Computed values

MgZn4O5 (Imm2), -1.2% uniaxial strain along [010] / rigid-ion Morse (force field) / energy relative to the unstrained cell 0.529 meV/atom / uniaxial stress, positive in tension -1.228 GPa
PbHfNP, sheet, +3% biaxial strain in its plane / MACE-MPA-0 (machine-learned potential) / energy relative to the unstrained cell 17.49 meV/atom / mean in-plane stress, positive in tension 3.472 N/m